Compound  Space group  Theory  Calculated band gap [eV]  expt.
HfTiO4  P-4m2  GW (G0W0@PBE)  3.89  HfTiO4 (orthorhombic, Pbcn): optical gap = 3.42 eV (film, annealed, indirect allowed transition, XPS Hf:Ti 0.38:0.62, optical absorption)